formula; functional; remark; activation energy from the adsorbed reactant [eV]
the reaction CH3C(C)N* → CH3CC* + N* on Al/Ni-terminated NiAl(110); rev-vdW-DF2; this method missed its lab check; 1.23
RuCl2(CO)2* → RuCl2(CO)* + CO* on Ru(0001); RPBE//rev-vdW-DF2; -; 0.52
NH* → H* + N* step on silicon-terminated C54-TiSi2(111); rev-vdW-DF2; this method missed its lab check; 1.15
decomposition of surface-bound CH2C to surface-bound CHC and hydrogen adatom on Mo(110); optB88-vdW//rev-vdW-DF2; "the same calculation in rev-vdW-DF2 missed its lab check; the saddle is mainly another motion than the bond's breaking"; 0.13